## Pt3In/Re/Os(0001) (ε = +2%, T = 50 °C)
Our DFT code (PBE) results
mean d-band energy: -2.82 eV
minimum energy change for swapping with a second-layer atom: 1.85 eV
ΔE_ads(CO): -1.12 eV
metal–CO stretching wavenumber at the top site: 440 cm-1
wavenumber of the C–O stretching vibration of CO adsorbed atop: 2044 cm-1

## Cr3Si-type Mo3Al(100) surface
PBE results
workfunction: 4.26 eV

## CsTh4As5 (R-3m)
PBE results
density: 7.78 g/cm3
decomposition energy ΔEd (compound minus competing phases): 17 meV per atom
cohesive energy per atom: 5.27 eV/atom
electronic density of states at the Fermi level N(EF): 0.37 per eV per atom

## ScZr2W6(0001) surface (P-3m1), another termination
PBE results
surface energy σ: 2.51 J/m²

## ZnO containing 10^15.4 Li atoms/cm³, grown at 1000 °C and anion richness 1 (0 = anion-poor, 1 = anion-rich)
Our DFT code (r2SCAN) results
electron chemical potential at 300 K: 0.268 eV
log₁₀ of the solute saturation concentration in cm⁻³: 20.86
supersaturation of the dopant: -2.00 eV

## Li12MgTa4O17 (I4/m)
r2SCAN+rVV10 results
formation energy from the elements: -2.72 eV/atom

## Si: silicon with 2 Na and 1 H added, and 1 Si removed, in charge state −1, structure f605ec
Our DFT code (PBEsol) results
relative energy (starting structure = 0): -0.23 eV

## BaCaNi2Si2 (Pmc21)
r²SCAN results
formation energy from the elements: -0.53 eV/atom

## potassium lanthanum fluoride (P4/mmm), element: F, temperature: 800, vacancies: 0
PET-MAD, by classical dynamics results
remark: an upper limit
base-10 logarithm of the tracer self-diffusion coefficient of fluorine (or an upper bound on it) in the perfect lattice at 800 K, from molecular dynamics with a universal machine-learning potential: -8.38 cm²/s
log10 of the F-ion conductivity (or its upper bound) at 800 K in the defect-free crystal from MD with a universal machine-learning potential: -3.19 S/cm

## Y3S2F5 (R-3m)
a learned potential, on slabs that it relaxed and DFT didn't results
Wulff-averaged surface energy from slabs optimized by a machine learning interatomic potential without DFT relaxation: 0.73 J/m²
area fraction of the dominant facet family in the Wulff shape (MLIP-relaxed slabs, no DFT relaxation): 71 %
equilibrium morphology flatness from MLFF-optimised slabs without DFT re-optimisation: 1
Wulff shape elongation (MLIP-relaxed slabs, no DFT relaxation): 1.57
sphericity of the equilibrium crystal shape from slabs relaxed with a machine-learning potential rather than DFT: 0.86

## ZrPt5Ga2 (I4/mmm)
r²SCAN results
average volume per atom: 15.5 Å³/atom

## Lu4In2Se7 (Cmmm)
r2SCAN+rVV10 results
density: 6.79 g/cm3
cohesive energy per atom: 4.95 eV/atom

## Na2SiTeO6 (P-1)
r²SCAN results
density: 4.34 g/cm3

## NaAcSe2 (R-3m)
HSE06 results
theoretical E_gap: 3.12 eV

## TiN metal gate on 1.9 nm HfO2 over 0.7 nm SiO2 (cap plane: 2 Zr, oxygen plane: 3 N, contact plane: 4 Mo)
PBEsol interface lineup with HSE06 oxide band edges results
effective workfunction: 4.65 eV

## TlBaPbF5 (Ama2)
r²SCAN results
total magnetic moment per atom: 0.00 μ_B/atom

## Cd(HF)(AsF6)2 (P21/c)
r²SCAN results
total magnetic moment per atom: 0.00 μ_B/atom

## NiCuAl3 (P3m1)
r²SCAN results
average volume per atom: 14.0 Å³/atom

## O on a fourfold site next to Nb and Ga in Y2O3 at a relative chemical potential Δμ(O) of −3 eV
VASP (PBEsol, Makov-Payne) results
structural relaxation energy associated with the first electron: 0.918 eV
optical trap energy of the first electron: 1.92 eV
U value of the defect: 0.480 eV

## MgRh2Sn (Fm-3m)
r²SCAN results
average volume per atom: 15.5 Å³/atom

## LuNi3Ru3P4 (Pm)
PBEsol results
density: 9.22 g/cm3
electronic density of states at the Fermi level N(EF): 0.46 per eV per atom

## HgThV2O8 (I-4m2)
r2SCAN+rVV10 results
total magnetic moment per atom: 0.00 μ_B/atom

## Ag4O(SeO4) (I-4)
r²SCAN results
average volume per atom: 15.9 Å³/atom

## Ir6Sn3B2Sb2 (P-62m)
r²SCAN results
formation energy from the elements: -0.22 eV/atom

## PbSnS2 (Pmc21)
HSE06 results
theoretical E_gap: 1.18 eV
measured: PbSnS2 (Pnma): optical gap = 1.05 eV

## Na3Sc2(PO4)3 (R32)
r²SCAN results
total magnetic moment per atom: 0.00 μ_B/atom

## CaBe2Ge2-type HoIr2Si2
r²SCAN results
remark: 4f moments left out
total magnetic moment per atom: 0.00 μ_B/atom

## RbPmF4 (P4/mmm)
r²SCAN results
density: 4.92 g/cm3
decomposition energy ΔEd (compound minus competing phases): 34 meV per atom

## NiAs-type RhBi(10-11) surface
PBE results
workfunction: 4.08 eV

## DyOs2SiC (Cmcm)
r²SCAN results
average volume per atom: 15.1 Å³/atom

## AlSb–AlAs alloy (11% AlAs) doped with Mg to 10^18.5 cm⁻³ and grown at 900 °C at anion share 0.7
Our DFT code (r2SCAN) results
log₁₀(p/cm⁻³): 18.45
acceptor ionization energy EA: 0.0340 eV
supersaturation of the dopant: -0.655 eV

## MoTe2, doped with 10^20.7 cm⁻³ Nb, grown at 800 °C with anion share 0.6
HSE06 with charged-cell correction results
acceptor ionization energy EA: 0.108 eV